First-principles data

compound	space group	method	theoretical band gap [eV]
Sr2TiVTe6	No. 164	DFT-PBE	0.0
CoCu	No. 141	DFT-PBEsol	0.0